DFT results

Crystal  Space group  Theory  Result
BaCaCuSb2  Cmc21  r2SCAN+rVV10  intraband plasma frequency 2.40 eV; vF,rms 3.53 ×10⁵ m/s; ρλ 31.7 ×10⁻¹⁶ Ω m²; minimum plasma energy ħω_p 1.59 eV; largest principal plasma frequency 2.91 eV; resistivity × MFP along the best axis 23.0 ×10⁻¹⁶ Ω m²
cubic ZnGa7  No. 225  DFT (r2SCAN)  imaginary part of the interband dielectric function at 0.5 eV 139; imaginary part of the interband dielectric function at 0.75 eV 119; imaginary part of the interband dielectric function at 1 eV 80; imaginary part of the interband dielectric function at 1.25 eV 88; imaginary part of the interband dielectric function at 1.5 eV 46; imaginary part of the interband dielectric function at 2 eV 15